Simulation summary

Within DFT-PBEsol, HfTiMo2O8 in P2 is found to have a formation energy of -2.55 eV/atom. Within DFT-r2SCAN, cuprite cuprous oxide is found to have a formation energy of -0.49 eV/atom. As measured, it has a formation enthalpy of -169 kJ/mol (298 K). monoclinic Ba₄ZnCd₃O₄Se₄ in Pm was studied in DFT (LDA) (remark: doubtful: it includes the strain energy of another functional's geometry), where its formation energy equals -1.65 eV/atom. tetragonal Mg₂Sc₂InGaC₄ in I4̄2m was studied in rSCAN, where its formation energy equals 0.37 eV/atom.